According to r2SCAN meta-GGA, Pt_Al-V_Al pair in trigonal intermetallic Pt2Al3 in P-3m1 (remark: not checked against measurements; its lowest form is 2 × Al vacancy plus Pt interstitial) has a binding energy E_b (positive = bound) for 2 × Al vacancy and Pt interstitial of 0.83 eV.
At the rev-vdW-DF2 level, W on Mo's site beside an adatom of H in free-standing monolayer 2H-MoS2 (remark: not checked against measurements) shows a binding energy E_b (positive = bound) for neutral pair from neutral constituents of 0.00 eV.